Simulation summary

[r²SCAN+rVV10] individual Ta adatom at the Al(111) B-step with triangular microfacets (remark: this method missed its lab check on barriers; the adatom is metastable, as it's lower once it enters or rearranges the surface; it may sink or react before it hops; the adatom is partly embedded, or the surface buckles under it): hopping barrier along the step's foot = 0.257 eV
[r²SCAN+rVV10] a single W adatom at a B step (with a triangular microfacet) of Pd(111) (remark: this method missed its lab check on barriers; the adatom is metastable, as it's lower once it enters or rearranges the surface; it may sink or react before it hops; the slab's magnetism may be an artefact): hopping barrier along the step's foot = 0.327 eV
[RPBE] single Zn adatom at an A-type step on Zn(0001) (remark: the same calculation in r2SCAN+rVV10 missed its lab check on barriers): hopping barrier along the step's foot = 0.139 eV, barrier for descending the step by a hop, from its upper edge = 0.039 eV, barrier for descending the step by exchange, from its upper edge = 0.169 eV
[RPBE] a single Zr adatom at a close-packed step of Cu(100) (remark: the same calculation in r2SCAN+rVV10 missed its lab check on barriers; the adatom is metastable, as it's lower once it enters or rearranges the surface): hopping barrier along the step's foot = 0.277 eV, barrier for descending the step by a hop, from its upper edge = 1.204 eV, barrier for descending the step by exchange, from its upper edge = 0.189 eV